Simulation summary

ordered Zr₀.₅Ti₀.₅NiGe₂ (P4mm) (at 10 GPa) was studied in SCAN, where its density of electronic states g(E) within roughly 0.2 eV on either side of the Fermi level equals 0.634 states/eV per atom. Within evGW0@r2SCAN, lanthanum yttrium oxide (LaYO₃) (Imma) is found to have a calculated smallest direct gap of 5.873 eV.